At the r2SCAN-L level, CsCl-type cobalt monosilicide (No. 221) shows a net moment of 0.39 μB per atom. According to PBEsol, Mg4LaGa3 (No. 123) has a density of states within about 0.2 eV of the Fermi level of 0.372 states/eV per atom, a shear modulus (Hill average) of 35.80 GPa, a Young's modulus (Hill average) of 87.81 GPa, an elastic constant C11 of 92.90 GPa, an elastic constant C12 of 36.79 GPa and an elastic constant C13 of 30.60 GPa. At the r2SCAN+D3(BJ) level, Hf2Sn3Se10 (No. 12) (+1.5% biaxial strain in the (001) plane) shows a longest distance from Se to its first shell of neighbours of 2.742 Å and a strain normal to the (001) plane of -0.893 %. According to PBEsol, Hf3NbMn4 (Pmmm) (on the lattice of Ti3NbMn4) has a mean distance to the nearest neighbour of 2.541 Å and a mean distance from the Hf site to its first shell of neighbours of 2.702 Å. At the EV93 level, AuCo4NiSn2 (No. 38) shows a density of states within about 0.2 eV of the Fermi level of 0.908 states/eV per atom, a spin polarisation near the Fermi level of -40.25 % and a largest spin moment on one atom of 1.067 μB. At the r²SCAN level, strontium zirconium selenide (SrZrSe3) (No. 62) shows a lattice constant a of 9.034 Å, a lattice constant b of 3.990 Å, a lattice constant c of 14.57 Å, a density of 5.256 g/cm³ and a mean distance to the nearest neighbour of 2.758 Å. At the LAK level, Pb2Ge3C (Cm) (at 8 GPa) shows a computed band gap of 0.00 eV. According to PBEsol, Mg4ZnS5 (No. 160) (+1.5% uniaxial strain along [11-20], other dimensions held) has a hole mass (harmonic mean over directions) of 0.656 m_e, an energy relative to the unstrained cell of 1.346 meV/atom and a uniaxial stress, positive in tension of 1.392 GPa. At the r²SCAN level, CoNiAlSi2 (No. 8) shows a density of states within about 0.4 eV of the Fermi level of 0.222 states/eV per atom and an energy relative to the P2/c order of 4.616 meV/atom. At the LDA level, Co3Cu (No. 187) (+1.6% biaxial strain in the (0001) plane, other dimensions held) shows a density of states within about 0.2 eV of the Fermi level of 1.015 states/eV per atom, a mean Fermi velocity of 2.689 10⁵ m/s, a spin polarisation near the Fermi level of -62.57 % and a largest spin moment on one atom of 1.583 μB. According to PBEsol, AgCuAlInS4 (No. 82) has a volume of 20.7 Å³ per atom. According to r2SCAN+D3(BJ), C10H2CuF12O4 (No. 2) (at 1 GPa) has a density of 2.545 g/cm³, a mean distance to the nearest neighbour of 1.299 Å, a shortest distance from C to its first shell of neighbours of 1.074 Å and a longest distance from C to its first shell of neighbours of 1.536 Å. According to MACE-MPA-0 (machine-learned potential), La6Sn3O2 (No. 139) (+0.8% biaxial strain in the (001) plane) has a volume of 29.6 Å³ per atom. At the SevenNet-0 (machine-learned potential) level, Li3BiO4 (I-43m) (on the lattice of Li3NbO4) shows a bulk modulus of 109 GPa. According to MACE-MPA-0 (machine-learned potential), Nb2PtCo3 (No. 166) (+1% uniaxial strain along [1-100]) has an energy relative to the unstrained cell of 0.926 meV/atom and a uniaxial stress, positive in tension of 2.153 GPa. According to PBEsol, KFeAlH6 (P312) has an elastic constant C33 of 68.73 GPa, an elastic constant C44 of 8.99 GPa, a Poisson's ratio (Hill average) of 0.305, a longitudinal speed of sound in a polycrystal of 5.798 km/s, a transverse speed of sound in a polycrystal of 3.072 km/s and an elastic Debye temperature of 471.0 K.